At the GGA-PBEsol level, Hf3VO8 [Immm] shows a magnetic moment of 0.08 Bohr magnetons per atom.
According to LDA (VWN), Fe5Pt2Ni4Ag [Pmm2] has a magnetic moment of 1.36 Bohr magnetons per atom.
According to DFT-LDA, Mn2AlB2 MAB phase [Cmmm] (↑↓↑↓ spin stacking of (100) planes) has a magnetic moment of 0.08 Bohr magnetons per atom.
At the WC level, Mo3ReS8 [P-6m2] shows a magnetic moment of 0.00 Bohr magnetons per atom.
At the DFT-LDA level, BaGd [Pm-3m] (+2% (001) biaxial strain) shows a magnetic moment of 3.79 Bohr magnetons per atom.
At the GGA-PBE level, NaCl-type HoBi (remark: not the ground state) shows a magnetic moment of 1.86 Bohr magnetons per atom.
At the AM05 level, double perovskite La2CrFeO6 [R-3] (ε = -3% along [0001], all other strain components zero) (remark: not the ground state) shows a magnetic moment of 0.75 Bohr magnetons per atom.
At the WC level, Co2Cu [P4/mmm] shows a magnetic moment of 1.19 Bohr magnetons per atom.
At the PBE+U level, SrNiMn2O6 [C2/m] shows a magnetic moment of 0.80 Bohr magnetons per atom.
According to GGA-PBE, LuTiAl2O6 [P4/mmm] has a magnetic moment of 0.10 Bohr magnetons per atom.
At the rSCAN level, VPt2Se4Te2 [C2/m] shows a magnetic moment of 0.20 Bohr magnetons per atom.
According to PBE+U, Mn3SbO4F3 [R3] has a magnetic moment of 0.00 Bohr magnetons per atom.
At the r²SCAN level, EuSnNSb [P3m1] shows a magnetic moment of 1.75 Bohr magnetons per atom.
According to GGA-PBEsol, FePtNi [P3m1] (-1% (0001) biaxial strain) has a magnetic moment of 1.25 Bohr magnetons per atom.
At the PW91 level, MnTiO3-I (-1% strain applied along the [0001] axis) shows a magnetic moment of 0.00 Bohr magnetons per atom.
At the r²SCAN level, Ba2SrIrO6 [Fm-3m] (ε = -3% along [001], all other strain components zero) (remark: not the ground state) shows a magnetic moment of 0.30 Bohr magnetons per atom.
At the DFT-LDA level, MnGe4Se2Te3 [I4mm] shows a magnetic moment of 0.49 Bohr magnetons per atom.
At the GGA-PBE level, Fe5Co4Pt2Ni3 [P4mm] (+1.5% uniaxial strain along [001]) shows a magnetic moment of 1.69 Bohr magnetons per atom.
At the PBE+U level, Cs2V2Bi2O7 [Imm2] shows a magnetic moment of 0.31 Bohr magnetons per atom.
According to r²SCAN, FePtGe2 [P2_1] (-1.2% (001) biaxial strain) has a magnetic moment of 0.00 Bohr magnetons per atom.
According to PBE0, ScBi2FeO6 [R3] (+3% (0001) biaxial strain) has a magnetic moment of 0.50 Bohr magnetons per atom.
At the r²SCAN level, ZrTi2TaVN5 [Imm2] (-3% strain applied along the [001] axis) shows a magnetic moment of 0.18 Bohr magnetons per atom.
When CoFe (phase not stated) is measured, the saturation moment per atom is 2.4 μB (293 K). At the RPBE level, CoFe [P2_1/m] shows a magnetic moment of 2.26 Bohr magnetons per atom.
At the DFT-LDA level, a sheet of MnAlP2S6 shows a magnetic moment of 0.40 Bohr magnetons per atom.
According to PBE+D3(BJ), BiVTe4 [Pmn2_1] has a magnetic moment of 0.17 Bohr magnetons per atom.
At the GGA-PBEsol level, MgMn6Sn6 [P6/mmm] (-1.5% biaxial strain in the (0001) plane, other dimensions held) shows a magnetic moment of 1.00 Bohr magnetons per atom.
At the GGA-PBEsol level, Fe2HF [P-4m2] (at 6 GPa) shows a magnetic moment of 1.37 Bohr magnetons per atom.
According to GGA-PBE, stannite Cu2CoGeS4 (remark: not the ground state) has a magnetic moment of 0.33 Bohr magnetons per atom.
According to rev-vdW-DF2, Fe2CoNi [P4/mmm] has a magnetic moment of 1.76 Bohr magnetons per atom.
According to r²SCAN, SrLaVO4 [Aem2] has a magnetic moment of 0.29 Bohr magnetons per atom.
According to GGA-PBE, ReSTe [P-6m2] has a magnetic moment of 0.07 Bohr magnetons per atom.
According to PBE+U, CuCrSbO4 [Imma] has a magnetic moment of 0.36 Bohr magnetons per atom.